Computed values

formula	space group	case	method	work function Φ [eV]
(100)-oriented eta-W<sub>3</sub>Fe<sub>3</sub>N surface	-	outermost layer 2 Fe, subsurface W	DFT (r2SCAN)	4.64
(100)-oriented La<sub>21</sub>Fe<sub>8</sub>C<sub>12</sub>Bi<sub>7</sub> surface	Fm-3m	outermost layer half a plane of C, subsurface 4 La	DFT (r2SCAN)	2.75